First-principles data

Hf substituting for one W atom at a depth of 5.1 Å in Si-terminated tetragonal WSi2(112) was studied in r²SCAN+rVV10 on rescaled rev-vdW-DF2 geometries (remark: the same calculation in rev-vdW-DF2 missed its lab check on pure metals), where its E_f(Hf_W) with respect to solid Hf and W equals 0.50 eV. B in place of one Ni atom 0.5 Å below the Ni/Si-terminated NiSi(111) surface (axes b < a < c, B relaxes off the site) was studied in r²SCAN+rVV10 on rescaled rev-vdW-DF2 geometries (remark: the same calculation in rev-vdW-DF2 missed its lab check on pure metals), where its energy to replace one nickel atom with boron, referred to gaseous BH3 less 3/2 H2 and to ferromagnetic solid nickel equals 0.83 eV and its energy of segregation from the corresponding site 4.0 Å deep to this site (negative if favorable) equals -0.80 eV. Within RPBE on rescaled rev-vdW-DF2 geometries, Al/Ni-terminated NiAl(110) with one Ni atom 2.1 Å below the surface replaced by Mo (remark: the same calculation in rev-vdW-DF2 missed its lab check on pure metals) is found to have a substitution energy of Mo for Ni relative to solid Mo and ferromagnetic bulk Ni of 1.92 eV and an energy of segregation from the corresponding site 4.2 Å deep to this site (negative if favorable) of 0.29 eV. Rh-for-Ti substitution in amorphous Ti42Si8N50 (mean over sites) was studied in PBEsol on r²SCAN geometries (remark: not checked against measurements; a learned potential made the glass), where its substitutional energy with respect to bulk rhodium and bulk titanium equals 2.67 eV. O in place of one Si atom 5.1 Å below the Si-terminated C49-TiSi2(021) surface (axes a < c < b, O relaxes off the site) was studied in RPBE on rescaled rev-vdW-DF2 geometries (remark: the same calculation in rev-vdW-DF2 missed its lab check on pure metals; the real surface would probably be partly covered by its own adatoms), where its O_Si defect formation energy with chemical potentials from gas-phase H2O minus H2 for O and the elemental solid for Si equals 2.37 eV. Within RPBE on rescaled rev-vdW-DF2 geometries, one Zn dopant at a first-layer W lattice site of the W(100) slab (remark: the same calculation in rev-vdW-DF2 missed its lab check on pure metals; a whole plane shifted sideways, so it may depend on the slab's size) is found to have an E_f(Zn_W) with respect to solid Zn and W of -0.90 eV and an energy of segregation from the corresponding site 4.6 Å deep to this site (negative if favorable) of -2.35 eV. Within RPBE on rescaled rev-vdW-DF2 geometries, Cu in place of one Al atom 2.2 Å below the Al/Ir-terminated IrAl(110) surface (remark: the same calculation in rev-vdW-DF2 missed its lab check on pure metals) is found to have an E_f(Cu_Al) with respect to solid Cu and Al of 2.25 eV and an energy of segregation from the corresponding site 4.4 Å deep to this site (negative if favorable) of 0.24 eV. Within r2SCAN, Cu-for-Ti substitution in amorphous Ti42C17N41 (mean over sites) (remark: not checked against measurements; a learned potential made the glass) is found to have a substitutional energy with respect to bulk copper and bulk titanium of 3.80 eV. P_Ta in TaSi2(10-12) (Si-terminated, site depth 3.3 Å) (P relaxes off the site) was studied in BEEF-vdW on rescaled rev-vdW-DF2 geometries (remark: the same calculation in rev-vdW-DF2 missed its lab check on pure metals; metastable, as a structure with a displaced host atom lies lower), where its substitutional impurity formation energy (μ_P set by gaseous PH3 minus 3/2 H2, μ_Ta by bulk solid Ta) equals 3.29 eV. Ti substituting for one Al atom at a depth of 5.8 Å in Al-terminated RuAl(100) was studied in r²SCAN+rVV10 on rescaled rev-vdW-DF2 geometries (remark: the same calculation in rev-vdW-DF2 missed its lab check on pure metals), where its E_f(Ti_Al) with respect to solid Ti and Al equals -0.71 eV. Within rev-vdW-DF2, C-substituted TiSi(210) (one Si replaced in the terminating Si/Ti plane) (axes b < c < a) (remark: this method missed its lab check on pure metals) is found to have a substitutional incorporation energy (C supplied by gaseous CH4 minus 2 H2, displaced Si going to crystalline Si) of 2.38 eV and an energy of segregation from the corresponding site 5.0 Å deep to this site (negative if favorable) of -0.44 eV. Within r²SCAN+rVV10 on rescaled rev-vdW-DF2 geometries, substitutional Cu at the Mo site 2.3 Å below the Mo/Si-terminated (110) surface of tetragonal MoSi2 (remark: the same calculation in rev-vdW-DF2 missed its lab check on pure metals) is found to have an E_f(Cu_Mo) with respect to solid Cu and Mo of 3.33 eV and an energy of segregation from the corresponding site 4.6 Å deep to this site (negative if favorable) of -0.16 eV. a substitutional Al impurity at a lattice site 2.5 Å beneath the (110) surface of Cu was studied in r²SCAN+rVV10 on rescaled rev-vdW-DF2 geometries (remark: the same calculation in rev-vdW-DF2 missed its lab check on pure metals), where its E_f(Al_Cu) with respect to solid Al and Cu equals -0.74 eV and its energy of segregation from the corresponding site 3.7 Å deep to this site (negative if favorable) equals -0.05 eV. Within RPBE on rescaled rev-vdW-DF2 geometries, Al/Co-terminated CoAl(110) with one Co atom 0.2 Å below the surface replaced by Ta (remark: the same calculation in rev-vdW-DF2 missed its lab check on pure metals) is found to have a substitution energy of Ta for Co relative to solid Ta and ferromagnetic bulk Co of 1.47 eV. Within RPBE on rescaled rev-vdW-DF2 geometries, one P dopant at a first-layer Ir lattice site of the Ir(100) slab (P relaxes off the site) (remark: the same calculation in rev-vdW-DF2 missed its lab check on pure metals; the real surface reconstructs, unlike this one) is found to have a substitutional impurity formation energy (μ_P set by gaseous PH3 minus 3/2 H2, μ_Ir by bulk solid Ir) of -1.63 eV and an energy of segregation from the corresponding site 3.8 Å deep to this site (negative if favorable) of -3.19 eV. Cl in place of one Si atom 0.6 Å below the Ni-terminated δ-Ni2Si(100) surface (axes b < a < c, Cl relaxes off the site) was studied in BEEF-vdW on rescaled rev-vdW-DF2 geometries (remark: the same calculation in rev-vdW-DF2 missed its lab check on pure metals; the clean slab may be magnetic), where its Cl-for-Si substitutional energy with μ(Cl) = E(HCl, gas) − ½E(H2, gas) and μ(Si) = E(solid Si) per atom equals 0.71 eV. Within r²SCAN+rVV10 on rescaled rev-vdW-DF2 geometries, the Ti_Co defect 0.9 Å beneath the Co/Si-terminated (100) surface of CoSi (remark: the same calculation in rev-vdW-DF2 missed its lab check on pure metals; the slab may have a lower magnetic state; the clean slab may be magnetic) is found to have a substitution energy of Ti for Co relative to solid Ti and ferromagnetic bulk Co of -0.10 eV. Ag in place of one Rh atom 0.7 Å below the stepped Rh(211) surface was studied in rev-vdW-DF2 (remark: this method missed its lab check on pure metals), where its E_f(Ag_Rh) with respect to solid Ag and Rh equals 0.09 eV and its energy of segregation from the corresponding site 4.5 Å deep to this site (negative if favorable) equals -1.06 eV. Within r²SCAN+rVV10 on rescaled rev-vdW-DF2 geometries, F in place of one Si atom 1.5 Å below the Si-terminated IrSi(011) surface (axes b < a < c) (remark: the same calculation in rev-vdW-DF2 missed its lab check on pure metals; metastable, as a structure with a displaced host atom lies over 1 eV lower) is found to have a F-for-Si substitutional energy with μ(F) = E(HF, gas) − ½E(H2, gas) and μ(Si) = E(solid Si) per atom of 4.31 eV and an energy of segregation from the corresponding site 4.5 Å deep to this site (negative if favorable) of -0.12 eV. Within r²SCAN+rVV10 on rescaled rev-vdW-DF2 geometries, Ga in place of one Mo atom 5.2 Å below the Mo(111) surface (remark: the same calculation in rev-vdW-DF2 missed its lab check on pure metals) is found to have a substitutional impurity formation energy (μ_Ga set by gaseous GaH3 minus 3/2 H2, μ_Mo by bulk solid Mo) of -1.26 eV. Within r2SCAN, Al-for-Ta substitution in amorphous Ta50Si20N30 (mean over sites) (remark: not checked against measurements; a learned potential made the glass) is found to have a substitutional energy with respect to bulk aluminum and bulk tantalum of 0.86 eV. Zr in place of one Sc atom 4.9 Å below the Al/Sc-terminated Al3Sc(111) surface was studied in RPBE on rescaled rev-vdW-DF2 geometries (remark: the same calculation in rev-vdW-DF2 missed its lab check on pure metals), where its E_f(Zr_Sc) with respect to solid Zr and Sc equals -0.24 eV. Ti in place of one Ta atom 4.0 Å below the Al-terminated Al3Ta(110) surface was studied in BEEF-vdW on rescaled rev-vdW-DF2 geometries (remark: the same calculation in rev-vdW-DF2 missed its lab check on pure metals), where its E_f(Ti_Ta) with respect to solid Ti and Ta equals -0.31 eV. Sn substituting for one Al atom at a depth of 4.0 Å in Al-terminated Al3Ti(110) was studied in rev-vdW-DF2 (remark: this method missed its lab check on pure metals), where its substitution energy E_sub (Sn from solid α-Sn, Al to solid Al) equals 0.54 eV. Within RPBE on rescaled rev-vdW-DF2 geometries, Mg in place of one Pd atom in the top plane of the Pd(111) surface (remark: the same calculation in rev-vdW-DF2 missed its lab check on pure metals) is found to have an E_f(Mg_Pd) with respect to solid Mg and Pd of -2.00 eV and an energy of segregation from the corresponding site 4.5 Å deep to this site (negative if favorable) of 0.14 eV. Pd in place of one Ru atom 4.2 Å below the Ru(0001) surface was studied in BEEF-vdW on rescaled rev-vdW-DF2 geometries (remark: the same calculation in rev-vdW-DF2 missed its lab check on pure metals), where its E_f(Pd_Ru) with respect to solid Pd and Ru equals 0.51 eV. Within BEEF-vdW on rescaled rev-vdW-DF2 geometries, Hf_Mo in Mo3Si(110) (Si-terminated, site depth 1.5 Å) (remark: the same calculation in rev-vdW-DF2 missed its lab check on pure metals) is found to have an E_f(Hf_Mo) with respect to solid Hf and Mo of -0.16 eV and an energy of segregation from the corresponding site 4.1 Å deep to this site (negative if favorable) of -0.09 eV. Within r2SCAN, Ru-for-W substitution in amorphous Ta40W35Si25 (mean over sites) (remark: not checked against measurements; a learned potential made the glass; only 2 sites gave a value) is found to have a substitutional energy with respect to bulk ruthenium and bulk tungsten of -0.85 eV. Within r2SCAN, Ag on W's site in amorphous WSi2 (mean over sites) (remark: not checked against measurements; a learned potential made the glass) is found to have a substitutional energy with respect to bulk silver and bulk tungsten of 1.98 eV. Within PBEsol on r²SCAN geometries, Ti-for-Ta substitution in amorphous Ru37Ta37N26 (mean over sites) (remark: not checked against measurements; a learned potential made the glass; only 2 sites gave a value) is found to have a substitutional energy with respect to bulk titanium and bulk tantalum of -0.65 eV. Within BEEF-vdW on rescaled rev-vdW-DF2 geometries, substitutional Nb at a top-layer Si site of the Si-terminated NiSi2(111) surface (Nb relaxes off the site) (remark: the same calculation in rev-vdW-DF2 missed its lab check on pure metals) is found to have an E_f(Nb_Si) with respect to solid Nb and Si of 0.24 eV and an energy of segregation from the corresponding site 4.6 Å deep to this site (negative if favorable) of -0.41 eV. Mo in place of one Si atom 0.4 Å below the Sc-terminated ScSi(010) surface (axes c < a < b) was studied in r²SCAN+rVV10 on rescaled rev-vdW-DF2 geometries (remark: the same calculation in rev-vdW-DF2 missed its lab check on pure metals; run without spin, though it may be magnetic), where its E_f(Mo_Si) with respect to solid Mo and Si equals 3.26 eV and its energy of segregation from the corresponding site 5.4 Å deep to this site (negative if favorable) equals -0.21 eV.